Computed values

Calculations on CdGeAs2 (I-42d) with HSE06 (remark: a coarse k-mesh leaves it low) yield a dielectric constant ε(∞) of 10.1. In experiments on it, the electronic permittivity is 12.253 (chalcopyrite, in the basal plane).
Calculations on the trigonal Ni2In3(0001)/cubic AgCl(111) interface with r²SCAN+rVV10 (remark: this method failed a lab check: work of separation) yield an interfacial work of separation of 1.24 J/m².
Calculations on the cubic Ir(111)/tetragonal NiF2(101) interface with r²SCAN+rVV10 (remark: this method failed a lab check: work of separation) yield an interfacial work of separation of 1.23 J/m².
With dielectric-dependent PBE0, we obtain for amorphous Al2Zn2O5 on 4H-SiC (remark: a learned potential made the glass) a calculated insulator band gap of 5.299 eV.
With r²SCAN+rVV10, we obtain for the cubic Bi12SiO20(100)/tetragonal Sr4As2O(001) interface an interfacial work of separation of 1.17 J/m², a minimum interfacial distance of 2.40 Å and an interfacial dipole of -0.84 eV.
Calculations on substitutional In on the Si site at the MoSi2(001)/Si(110) interface (at a coverage of 1.59 × 10¹⁴ atoms cm⁻²) with r2SCAN (remark: an idealized interface; this method failed its lab check) yield a Schottky barrier height for electrons, φBn of 0.56 eV and a valence-band Schottky barrier of 0.22 eV.
Calculations on Pnma PdGe(101) on I-42d MgGeP2(110) with r²SCAN+rVV10 with HSE06 band edges (remark: this method failed a lab check: a barrier's change between two metals on one substrate) yield a Schottky barrier Φn of 1.18 eV and a Schottky barrier Φp of 0.91 eV.
Calculations on cubic GaSb(110) covered by tetragonal Hf3Si2(110) with r²SCAN+rVV10 with HSE06 band edges (remark: this method failed a lab check: a barrier's change between two metals on one substrate) yield a Schottky barrier Φn of 0.72 eV and a Schottky barrier Φp of -0.11 eV.
With r²SCAN+rVV10, we obtain for P-6m2 GaSe(0001) on P63/m Si3N4(0001) an interfacial work of separation of 0.41 J/m², a minimum interfacial distance of 2.73 Å and an interfacial dipole of -1.43 eV.
Calculations on the amorphous Al2O3/crystalline ScZrC2 interface with r2SCAN (remark: a learned potential made the glass; this method failed its lab check) yield an effective work function of 3.437 eV.
With r2SCAN, we obtain for the Ga2AsSb(001)–ZrN interface an interface energy E_int of 1.28 J/m².
Calculations on the tetragonal CuInSe2(110)/cubic SiGe(110) heterointerface with r²SCAN+rVV10 with dielectric-dependent hybrid r²SCAN band edges (remark: not checked against measurements) yield a valence band offset ΔEv (positive if lower in SiGe) of -0.63 eV and a conduction band offset ΔEc (positive if lower in SiGe) of -0.87 eV.
Calculations on the InGaP2(001)–CaAl2 interface with r2SCAN yield an interface energy E_int of -0.20 J/m².
With r²SCAN+rVV10, we obtain for the cubic PaAs(100)/cubic LiAlSi(110) interface a minimum interfacial distance of 2.51 Å and an interfacial dipole of -0.55 eV.
Calculations on I-43d Y2C3(100) on Fm-3m Pd(100) with r²SCAN+rVV10 yield an interfacial work of separation of 3.49 J/m², a minimum interfacial distance of 2.06 Å and a Φ(Y2C3) − Φ(Pd) of -2.25 eV.
Calculations on the AlN(0001)–ReO3 interface with r²SCAN with HSE06 band edges (remark: this method failed its lab check) yield a Schottky barrier Φn of 2.78 eV and a Schottky barrier Φp of 2.82 eV.
Calculations on crystalline HfMoC2 on amorphous HfO2 with 4.5 O/nm² between them with r2SCAN (remark: a learned potential made the glass; this method failed its lab check) yield an effective work function of 3.947 eV.
Calculations on the amorphous Al2O3/crystalline HfNbN2 interface, with 2 interfacial O atoms per nm² with r²SCAN with HSE06 band edges (remark: a learned potential made the glass; doubtful) yield a Schottky barrier Φp of 4.199 eV.
With r²SCAN+rVV10, we obtain for the orthorhombic Fe3C(110)/rhombohedral KNdS2(10-14) interface (remark: this method failed a lab check: work of separation) an interfacial work of separation of 1.44 J/m².
With HSE06 with r²SCAN's spin-orbit shift, we obtain for the 2D heterostructure SnSe2/SnS2 a calculated band gap of SnS2 of 2.457 eV and a calculated band gap of SnSe2 of 1.452 eV.
With r²SCAN with HSE06's opening, we obtain for amorphous SiO2/largely crystalline HfO2 with an oxide layer whose cations are 75% Pa and 25% B (remark: a learned potential made the glass) a calculated slab energy gap (Ec − Ev) of 4.138 eV.
Calculations on β-(In0.125Ga0.875)2O3/β-AlIn0.5Ga0.5O3 on β-(In0.125Ga0.875)2O3(001) with a dielectric-dependent hybrid with spin–orbit coupling (remark: this method failed a lab check: barrier for holes) yield a valence band offset ΔEv (positive if lower in β-AlIn0.5Ga0.5O3) of 0.057 eV.
With r2SCAN, we obtain for substitutional Ti on the Ni site at the NiSi2(111)/Si(111) interface, type B orientation (at a coverage of 1.95 × 10¹⁴ atoms cm⁻²) (remark: another sort of site lies lower; an idealized interface; this method failed its lab check) an interface segregation energy with respect to a bulk-like site in NiSi2 of -0.18 eV and a change in the conduction-band Schottky barrier with dopant segregation (doped − undoped) of -0.57 eV.
Calculations on I41/amd YSi2(101) on P21/c Bi2O3(10-1) with r²SCAN+rVV10 (remark: this method failed a lab check: work of separation) yield an interfacial work of separation of 1.20 J/m².